Crystal, Case, Theory, Remark, Result
a-Si3N4 with an areal density of 4.3 per nm² for NH2 and 4.3 per nm² for NH, "bis(ethylcyclopentadienyl)ruthenium adsorbed on a full inhibitor layer of hexafluoroacetylacetone (enol) (bound by Hhfac + NH2* → C5HO2F6* + NH3; 1.7 per nm²), less one molecule per cell,, 1.16 nm² slab cell, gas phase at 10 Pa", transition-state theory on optB88-vdW//r2SCAN+rVV10, not checked against measurements; one patch of a glass that a learned potential made; the slab has a lower form; with estimated vibrations, "log₁₀ of the equilibrium fractional surface coverage of the undissociated molecule at 250 °C, reactions excluded -0.9"
OH-terminated amorphous Al2O3 (7.2 OH nm⁻²), "tricarbonyl(trimethylenemethane)ruthenium adsorbed on a full inhibitor layer of bis(dimethylamino)dimethylsilane (bound by SiMe2(NMe2)2 + H* → SiC4H12N* + C2H7N; 1.8 per nm²), less one molecule per cell,, 1.11 nm² slab cell, gas phase at 10 Pa", transition-state theory on HSE06-D3(BJ)//r2SCAN+rVV10, not checked against measurements; one patch of a glass that a learned potential made; the slab has a lower form; with estimated vibrations, "log₁₀ of the equilibrium fractional surface coverage of the undissociated molecule at 250 °C, reactions excluded -6.3"
clean W(110), "MoCl5 adsorbed on a full inhibitor layer of 1,3-dimethylimidazol-2-ylidene (bound by IMe → C5H7N2* + ½ H2; 3.4 per nm²), less one molecule per cell,, 1.48 nm² slab cell, gas phase at 10 Pa", transition-state theory on r2SCAN+rVV10, not checked against measurements; with estimated vibrations, "log₁₀ of the equilibrium fractional surface coverage of the undissociated molecule at 400 °C, reactions excluded 0.0"
clean Ru(0001), "1,2,4-triazole adsorbed, 1.01 nm² slab cell, gas phase at 10 Pa", transition-state theory on rev-vdW-DF2//r2SCAN+rVV10, this method missed its lab check on desorption, "log₁₀ of the equilibrium fractional surface coverage of the undissociated molecule at 250 °C, reactions excluded -1.5"